| formula | space group | method | formation energy per atom [eV per atom] |
|---|---|---|---|
| Sc$_{3}$Ru$_{2}$Au | P4/mmm, No. 123 | DFT (r2SCAN) | -0.7 |